compound & symmetry & case & functional & remark & isotropic ²⁹Si hyperfine coupling a [MHz] & axial ²⁹Si hyperfine coupling b (A∥ = a + 2b) [MHz] \\
\hline
Si (silicon) & - & defect pair of tin on a lattice site and nitrogen in an interstitial position, charge 0, spin 1/2, about Cs symmetry, nucleus: Si with 4 Si at 2.33 to 2.36 Å, 3.75 Å from the atom with the most spin, mean of 2 alike & r2SCAN on HSE06 geometries & sensitive to the k-mesh; the isotropic part lacks core polarization & -22.9 & -3.18 \\
alpha-quartz silica & - & boron replacing silicon, charge 0, spin 1/2, about C1 symmetry, nucleus: Si with 4 O at 1.61 to 1.62 Å, 4.18 Å from the atom with the most spin & DFT-HSE06 & the isotropic part lacks core polarization & 1.07 & -0.18 \\
4H-silicon carbide & - & defect pair of nitrogen replacing carbon and a silicon monovacancy, 4H polytype, charge -1, spin 1, on the hexagonal site of C and the quasi-cubic site of Si, about Cs symmetry, nucleus: Si with 4 C at 1.82 to 1.90 Å, 1.82 Å from the atom with the most spin, mean of 2 alike, the lower in isotropic coupling's size of 2 such & PBEsol on HSE06 geometries & the isotropic part lacks core polarization & 10.4 & 0.05 \\
zinc-blende SiGe & F-43m & Cu on Si's site, an ordered alloy, charge -2, spin 1/2, about Cs symmetry, nucleus: Si with 4 Ge at 2.40 to 2.41 Å, 6.12 Å from the atom with the most spin, mean of 2 alike & r2SCAN on HSE06 geometries & the isotropic part lacks core polarization & -9.75 & -1.69 \\